First-principles data

## lanthanum osmium iodide La₂Os₂I (P6₃/mmc)
GGA-PBE results
formation energy: -0.59 eV per atom

## La3Ti2O4N3 (I-4m2)
HSE results
formation energy: -2.62 eV per atom

## potassium palladium platinum selenide K₂PdPt₂Se₄ (Fmmm)
r²SCAN results
formation energy: -0.79 eV per atom

## BaSiB2O6 (P32)
r²SCAN results
formation energy: -2.90 eV per atom

## NaGeVO₅ (C2/c)
r²SCAN results
formation energy: -2.21 eV per atom

## barium nickel silicide BaNi₂Si₂ (Cmcm)
GGA-PBE results
formation energy: -0.57 eV per atom

## ScBeGa (P63/mmc)
r²SCAN results
formation energy: -0.48 eV per atom

## rubidium hafnium oxide Rb₂Hf₂O₅ (C2/m)
HSE results
formation energy: -2.85 eV per atom